formula	symmetry	system	theory	remark	result
Ba6O5F	C2/m, no. 12	substitutional nitrogen impurity at the oxygen site (site 3 of 3), 1 out of 15	r2SCAN+SOC	-	average DOS within approximately ±0.4 eV of the Fermi level 0.153 states/eV per atom
TaIrSi	Pnma, no. 62	substitutional silver impurity at the iridium site, 25% Ag doping	LDA	-	average DOS within approximately ±0.4 eV of the Fermi level 0.455 states/eV per atom
rock-salt PbSe	Fm-3m	Gd substituting for Pb, 1 in 16	HSE	doubtful: the k-mesh, or the interpolation on it, may be too coarse	total magnetic moment per cell 7 μB
HfTi3Cr2Ir2	I4mm	-	MACE-MPA-0 (machine-learned potential)	-	bulk modulus B_0 178 GPa
Hg5SeTe4	I-4, no. 82	-	PET-MAD-S 1.6 (machine-learned potential)	-	elastic constant C44 18.93 GPa; highest Γ-point phonon frequency of the simulation cell 153.7 cm-1; Poisson's ratio (Voigt–Reuss–Hill average) 0.366; polycrystalline P-wave velocity 2.675 km/s; v_t (polycrystal) 1.229 km/s; Debye temperature from elastic wave velocities 126.8 K
Co3Ni4Al7	P4mm, no. 99	-	BLYP	doubtful: it includes the strain energy of another functional's geometry	formation energy from the elements -0.58 eV per atom
Fr2CdSe2	Ibam	Al substituting for Cd, 1 in 6	GGA-PBEsol	-	energy of substitution 0.21 eV
Sc6PTe3Se2	C2/m, no. 12	-	GGA-PBEsol	-	average DOS within approximately ±0.4 eV of the Fermi level 0.470 states/eV per atom
Ga5As3Se3	Pmm2	Sn substituting for Ga (next to 3 As and 1 Se), 1 in 30	PBEsol+D3	doubtful: it includes the strain energy of another functional's geometry	energy of substitution 1.41 eV
Fe5Ni6Ga	C2/m, no. 12	-	GGA-PBEsol	-	net magnetic moment μ 1.29 μ_B/atom
Ti6GeSi2	P31m, no. 157	substitutional hafnium impurity at the titanium site (11-fold site), 1 out of 18	r2SCAN-L	-	average DOS within approximately ±0.4 eV of the Fermi level 0.686 states/eV per atom
Ru4Ni	Immm, no. 71	-	GGA-PBEsol	-	wavenumber of the lowest-lying optical phonon at the Brillouin zone centre (negative if imaginary) 119.2 cm-1
alpha-GeSe	Pnma	Zn substituting for Ge, 1 in 16	rVV10	-	energy of substitution -0.16 eV
Ca2ZnO3	Immm	-	MACE-MPA-0 (machine-learned potential)	-	formation energy from the elements -2.50 eV per atom
Ba3Sr3AgZn2	P31m, no. 157	substitutional gallium impurity at the zinc site, 1 out of 6	GGA-PBEsol	-	energy of substitution -0.53 eV
BeCdZnTe3	P3m1	neutral Cd-on-Zn antisite, 24-atom cell	HSE	-	computed max. energy gap near E_F 2.140 eV; computed energy gap between occupied and unoccupied states 2.140 eV